r2SCAN+rVV10 gives the reaction AsH2C(CH3)3(g) → AsHC(CH3)3* + H* (dissociative adsorption) at two top atoms that surface each other across a trough (bare Si and bare Si) on H-terminated Si(110) except at the reaction site (1.25 nm² cell) an As–Si distance for the bond formed in the reaction, in the product of 2.40 Å and a H–Si distance for the bond formed in the reaction, in the product of 1.49 Å.
r2SCAN+rVV10 gives the reaction AsH3(g) → AsH2* + H* (dissociative adsorption) at the two atoms of one dimer (bare Si and bare Si) on clean silicon (001) 2×1 surface with one carbon atom in the nearest like top-layer site not bonded to the site (2.36 nm² cell) an As–Si distance for the bond formed in the reaction, in the product of 2.38 Å and a H–Si distance for the bond formed in the reaction, in the product of 1.49 Å.
r2SCAN+rVV10 predicts that the reaction AsH3(g) → AsH2* + H* (dissociative adsorption; AsH2 goes to the Si atom and H to the Ge atom) at the two atoms of one dimer (bare Si and bare Ge) on otherwise H-covered Si(001)-2×1 (2.36 nm² cell) has an As–Si distance for the bond formed in the reaction, in the product of 2.38 Å and a H–Ge distance for the bond formed in the reaction, in the product of 1.54 Å.
r2SCAN+rVV10 gives the reaction AsH3(g) → AsH2* + H* (dissociative adsorption) at the two atoms of one dimer (bare Si and bare Si) on clean silicon (001) 2×1 surface with one gallium atom in the nearest like top-layer site not bonded to the site (2.36 nm² cell) an As–Si distance for the bond formed in the reaction, in the product of 2.38 Å and a H–Si distance for the bond formed in the reaction, in the product of 1.49 Å.